DFT results

With RPBE on r²SCAN+rVV10 geometries, we obtain for a short-circuited Zr(0001)/wurtzite AlN(0001)/Zr(0001) capacitor (8 cation planes thick, hcp Zr strained to fit the film, single domain) (remark: not checked against measurements; an electrode reconstructed; an interface reacted) an electric field across the film thickness (negative when opposing the polarisation) of 2.6 MV/cm. With r²SCAN+rVV10//rev-vdW-DF2, we obtain for the reaction Si3H8* → SiH3SiHSiH3* + H* on Ru/Si-terminated CsCl-type RuSi(110) precovered with 1.2 dmbd per nm² (1.7 nm² cell, dmbd: 2,3-dimethylbutadiene) (remark: the same calculation in rev-vdW-DF2 missed its lab check on clean surfaces' barriers; a bond is so stretched that an adsorbate may be little more than its pieces; an adsorbed state may be short-lived; the surface itself rearranges) a reverse reaction barrier with respect to separately adsorbed products of 0.20 eV. Calculations on the reaction [C4H9O3P]H* + MoOCl4 → [C4H9O3P]MoOCl3* + HCl at a full inhibitor layer of butylphosphonic acid (bound by BuPO3H2 → PC4H10O3* + ½ H2; 5.6 per nm²), less one molecule per cell, on bare TiN(100) (1.78 nm² cell, gas at 10 Pa) with transition-state theory on r²SCAN+rVV10 (remark: not checked against measurements; each molecule is taken to wait as the bound ion; the adsorbed precursor is ionized, so this holds only at about one per cell; with estimated vibrations) yield an Arrhenius activation energy of the reaction from the adsorbed state at 400 °C of 0.95 eV, a log10 of the forward prefactor in s⁻¹ at 400 °C, with the adsorbed state as the initial state of 10.9 and a log10 of the forward rate constant from the adsorbed state (s⁻¹) at 400 °C of 3.8. With RPBE ΔSCF on r²SCAN+rVV10 geometries, we obtain for a C atom (bonded to H and 2 C, and to 2 Ru of the surface; one of 2 alike) of intact adsorbed Pt(MeCp)Me3 on Ru(0001) (clean surface) (coverage 0.99 per nm²) (remark: not checked against measurements; partly dissociated, with a bond stretched by over 18%; at best metastable, as a reacted form is lower) a core-level C 1s binding-energy shift (relative to C bonded to H, 2 C and Pt in gaseous Pt(MeCp)Me3, 1.43, 1.43 and 2.33 Å from its heavy neighbours, after adding the adsorbate-free surface's work function) of -0.49 eV. With RPBE on r²SCAN geometries, we obtain for Ge substituting for Cu at an extrinsic stacking fault (ESF) on (111) in Cu in Fm-3m (remark: not checked against measurements) an E_seg at the site nearest the fault plane, negative for binding of -0.064 eV. Calculations on Hf-site Y (Y_Hf) in ordered Hf0.5Zr0.5O2 in P-1 (an ordered alloy) with DD-RSH-CAM yield a d_min(Y–O), q = +1 of 2.17 Å, a displacement of Y from the lattice site in charge state +1 of 0.18 Å, a d_min(Y–O), q = -1 of 2.17 Å and a displacement of Y from the lattice site in charge state -1 of 0.04 Å. Calculations on hydrolysis of the Si–O bond of Si(OH)3-OGe(OH)3 (a cluster model of SiGe oxide) in aqueous solution (3 further explicit waters, in pure water, associative path) with PBE0-D3(BJ)/SMD//B3LYP-D4 (remark: this method missed its lab check) yield an effective activation Gibbs energy at 25 °C (maximum rise above the lowest preceding minimum, reactants included) of 75.1 kJ mol⁻¹ and a log10 of the pseudo-first-order Eyring rate constant per bond in s⁻¹ at 25 °C in pure water of -0.4. With r²SCAN, we obtain for interstitial H paired with Ru substituting for Al in Al in Fm-3m (108-site supercell, 4.41 Å apart, sharing 1 host neighbour, H beside 4 Al) (remark: not checked against measurements) a binding energy E_b (positive values indicate an attractive interaction) of -0.004 eV. With r²SCAN, we obtain for an In atom (bonded to 5 O; 3.47 Å from the defect) (the lower in shift of 2 such) at interstitial H (charge -1; as a hydroxyl; nearest metals Zn at 2.5 Å, In at 2.6 Å, In at 2.6 Å, In at 3.0 Å and In at 3.3 Å) in amorphous phase of In-Ga-Zn-O with 10:1:1 cation stoichiometry (remark: not checked against measurements; a learned potential made the glass; it may ionize in a larger cell; metals trap two of the electrons, and in HSE06 such forms are almost never as stable as charge +1; without the cell's charged background, about 0.2 eV higher per unit of positive charge; with the core hole its sign may differ) an initial-state chemical shift of the In 1s binding energy from its mean in the defect-free film of -0.17 eV and an initial-state ΔBE(In 1s) vs. the same atom without the defect of 0.00 eV. Calculations on Ga on Zn's site next to a vacancy of In in InGaZnO4 in P2/m (Ga and Zn ordered in rows, charge -1, spin 1/2, on the In site with 6 O at a mean 2.19 Å, about Cs symmetry, nucleus: Ga with 5 O at 1.85 to 2.17 Å, 4.63 Å from the atom with the most spin, mean of 2 alike) with r²SCAN on HSE06 geometries yield a ⁶⁹Ga quadrupolar coupling constant C_Q of -14.9 MHz and a Voronoi spin population of the atom of 0.000 electrons. With harmonic transition-state theory on RPBE//rev-vdW-DF2, we obtain for the reaction Al(CH3)Br* → AlBr* + CH3* on W(110) (remark: a bond is so stretched that an adsorbate may be little more than its pieces; the barrier may be far too high, as the path may not begin at the reactant's lowest pose; no saddle, as the path falls straight to the products) a decadic logarithm of the forward rate coefficient in s⁻¹ at 200 °C of 7.8, a decadic logarithm of the forward rate coefficient in s⁻¹ at 300 °C of 8.4 and a decadic logarithm of the forward rate coefficient in s⁻¹ at 400 °C of 8.9. Calculations on Hf-site Ca (Ca_Hf) in ferroelectric orthorhombic HfO2 with r²SCAN with HSE06 band edges + a polaron self-interaction correction (remark: a charge may not be stable; such peaks were too low in GaN) yield a peak photon energy emitted if electron capture by the -1 charge state is radiative of 3.83 eV. Calculations on the V(OH) + OH dissociation channel of the isolated V(OH)2 molecule with r²SCAN-D4//ωB97X-D3(BJ) (remark: not checked against measurements) yield a bond dissociation energy at 0 K of 5.05 eV. With r²SCAN+rVV10, we obtain for C2H4 on CH3-terminated Si(111), all top-layer Si dangling bonds capped by CH3 (coverage 0.87 per nm², intact) (remark: not checked against measurements; at best metastable, as a reacted form is lower in r2SCAN+rVV10) an E_ads (negative for stable adsorption) of -0.16 eV. With RPBE on rescaled rev-vdW-DF2 geometries, we obtain for the Al_Ni antisite 1.4 Å below the Al-terminated NiAl(100) surface (remark: the same calculation in rev-vdW-DF2 missed its lab check on pure metals; the clean slab may be magnetic) an E_f(Al_Ni) vs. solid Al and FM bulk Ni of 1.53 eV. With r²SCAN+rVV10 on rescaled r²SCAN geometries, we obtain for interstitial S in CuAl2 in I4/mcm (under 1 bar each of H2S and H2, if no compound forms) (remark: not checked against measurements) a log10 of the sulfur solubility (atoms per host atom) at 100 °C of -9.1, a log10 of the sulfur solubility (atoms per host atom) at 400 °C of -6.4 and a log10 of the sulfur solubility (atoms per host atom) at 800 °C of -5.0. With rev-vdW-DF2, we obtain for rhodium silicide (Rh3Si4) in Pnma a Δ_fH at T = 298 K within the harmonic approximation of -0.673 eV per atom. Calculations on the reaction Co(Me-amd)2* → Co(Me-amd)* + Me-amd* on Co/Si-terminated CoSi(100) (Me-amd: N,N'-dimethylacetamidinate) with harmonic transition-state theory on optB88-vdW//rev-vdW-DF2 (remark: the same calculation in rev-vdW-DF2 missed its lab check on barriers; the barrier may be far too high, as the path may not begin at the reactant's lowest pose; DFT didn't follow the whole path) yield a decadic logarithm of the forward rate coefficient in s⁻¹ at 200 °C of -1.9, a decadic logarithm of the forward rate coefficient in s⁻¹ at 300 °C of 0.8, a decadic logarithm of the forward rate coefficient in s⁻¹ at 400 °C of 2.7, a log10 of the reverse reaction rate per site in s⁻¹ at unit coverages and 300 °C of -0.8 and a log10 of the reactive uptake coefficient per gas-surface collision at T = 300 °C of 0.0. With HSE06, we obtain for an O vacancy near the interface of amorphous HfO2 on amorphous InGaZn4O7 (0.2 Å into the amorphous HfO2 from interface 1, at a site bonded to 2 Hf + 1 Zn, Fermi level at the VBM of amorphous InGaZn4O7, against O2 molecules) (remark: one site in one model; not checked against measurements) a ΔH_f (q = 0) of 5.74 eV. With r²SCAN with semicore states, we obtain for an O atom (bonded to 1 In, 1 Ga and 1 Zn at 1.82 to 2.26 Å) in amorphous phase of In-Ga-Zn-O with 3:1:2 cation stoichiometry (defect-free, quenched sample 2) (remark: such values missed their lab check; a learned potential made the glass) a ¹⁷O C_Q of 3.97 MHz. Calculations on hydrogen-occupied oxygen vacancy (one H) in a-In-Ga-Zn-O, metal atomic ratio In:Ga:Zn = 4:1:1 with DD-PBE0 (remark: a learned potential made the glass; not checked against measurements; in r2SCAN it would probably ionise first at some sites) yield a site-to-site spread (SD) of the lowest single-jump barrier, metal-site H to OH, q = +1 of 0.27 eV and a σ(E_a,min) over sites for a single metal-to-metal H hop, q = +1 of 0.72 eV. With rev-vdW-DF2, we obtain for the (111) surface of nickel silicide (Ni2Si) in Pnma (outer planes as cut: Si/Ni2/Si/Si at depths of 0.0/0.2/0.4/0.6 Å, axes: 5.0 × 3.7 × 7.0 Å) (remark: not checked against measurements) a surface energy (at mid-range chemical potentials) of 2.29 J/m2, a surface energy (Si-poor limit) of 2.36 J/m2 and a surface energy (Si-rich limit) of 2.22 J/m2. With ωB97M-V//ωB97X-D3(BJ), we obtain for the gas-phase fragmentation pathway [SeH]⁻ → [H]⁻ + Se (remark: not checked against measurements) a ΔE of dissociation at 0 K of 4.51 eV. Calculations on gaseous GeBr3 (name: tribromogermyl radical) with ωB97X-D3(BJ) yield a centre-to-ligand Ge–Br distance of 2.293 Å and a ∠Br–Ge–Br of 109 deg. With r²SCAN+rVV10, we obtain for perovskite SrTiO3 containing 1 Sr vacancy and 2 interstitial H per 4 formula units (lowest arrangement found, stress-free, space group Cm, pseudocubic axes a ≤ b ≤ c) (remark: this method missed its lab check; the cell is polar, so this may be a frozen ferroelectric's response; omits the quantum motion that keeps real SrTiO3 non-polar) a polar soft-mode frequency ω_SM along a of 98 cm^-1, a soft phonon frequency for polarization along b of 119 cm^-1, a wavenumber of the soft transverse optical phonon polarised along c of 77 cm^-1, a soft-mode share of the a-axis lattice permittivity of 0.19, a Δε_soft/ε_ion along b of 0.15 and a soft-mode share of the c-axis lattice permittivity of 0.12. With r²SCAN+rVV10, we obtain for iPrOH adsorbed on α-cristobalite SiO2(101) with 2.4 OSiMe3 and 2.4 OH per nm² (coverage 0.61 per nm², intact) (remark: one of several forms of this termination) a closest H···O hydrogen-bonding contact, surface O-H as donor of 1.71 Å and a largest-magnitude change in C-O bond length on adsorption (signed) of 0.010 Å. With HSE06 + Boltzmann transport with a constant mean free path, we obtain for Mo5SiB2 in I4/mcm (r2SCAN structure) (remark: not checked against measurements) a transverse orbital magnetoresistance ratio averaged over three axes for field times mean free path of 100 T nm of 4.0 %, a transverse orbital magnetoresistance ratio averaged over three axes for field times mean free path of 1000 T nm of 58 %, an orbital magnetoresistance with field parallel to current (average of three axes, B times mean free path = 100 T nm) of 1.9 % and an orbital magnetoresistance with field parallel to current (average of three axes, B times mean free path = 1000 T nm) of 22 %. Calculations on a surface Rh atom (bonded to 9 Rh, and to C of the adsorbate; 0.1 Å above the adsorbate-free surface's top heavy atom; one of 3 alike) beside reacted Co(CO)3(NO) (split into C2CoNO3 (on Rh) and CO (on Rh)) on Rh(111) (clean surface) (coverage 1.01 per nm²) with RPBE ΔSCF on r²SCAN+rVV10 geometries (remark: its lab check passed, but had no case like this; other products may be lower) yield a Rh 3d5/2 BE (vs. E_F, one-point calibration to experiment) of 306.91 eV and a XPS chemical shift of Rh 3d5/2 from the substrate component of -0.31 eV. With HSE06, we obtain for a complex of the Al vacancy and Al-site Si (V_Al–Si_Al) in sapphire (Al2O3) (in its lowest form at each charge) (remark: the supercell may bias an open shell's anisotropy; not checked against measurements) an ε(0/-1) − E_VBM at ΔV/V = -1.5% (hydrostatic) of 1.327 eV, an ε(0/-1) − E_VBM at ΔV/V = +1.5% (hydrostatic) of 1.326 eV, an ε(0/-1) − E_VBM at -2% biaxial (001) strain of 1.261 eV, an ε(0/-1) − E_VBM at +2% biaxial (001) strain of 1.213 eV, a defect level E(0/-1) − E_v in the most stable orientation, uniaxially stressed along [100] to -1% strain of 1.316 eV and a defect level E(0/-1) − E_v in the most stable orientation, uniaxially stressed along [100] to +1% strain of 1.310 eV. Calculations on an O atom (bonded to 1 In and 3 Zn; 2.98 Å from the defect) at an O vacancy holding one H (charge +1; as H on metal; the missing O was bonded to 2 In and 2 Zn; nearest metals In at 1.9 Å, Zn at 1.9 Å, In at 2.4 Å, Zn at 2.4 Å and Zn at 3.7 Å) in amorphous phase of In-Ga-Zn-O with 2:1:3 cation stoichiometry with r²SCAN (remark: such values missed their lab check; a learned potential made the glass) yield a ¹⁷O C_Q of -2.69 MHz and an asymmetry η_Q of the quadrupole coupling tensor of 0.48. Calculations on polar orthorhombic HfO2 with Ti substituting for 6.25% of the cations ((111) film at +3% biaxial strain, one quasi-random Hf30Ti2O64 cell, uniform polarization reversal with the polar and spacer layers swapping roles) with LDA (remark: the same calculation in r2SCAN+rVV10 missed its lab check; real films switch at far lower fields) yield an intrinsic switching field from the maximum slope of the energy path, forward of 13.3 MV/cm and an intrinsic E_c from the steepest slope of the path (backward) of 13.5 MV/cm. Calculations on tetragonal ZrO2 in P42/nmc with non-compensating O vacancies at 1.56% of the O sites (clamped to the polar phase's (111) plane at -2% biaxial strain, in its own lowest orientation, Zr32O63 cell) with r²SCAN+rVV10 yield a mean Born dynamical charge of Zr of 5.40 e and a mean Born dynamical charge of O of -2.74 e.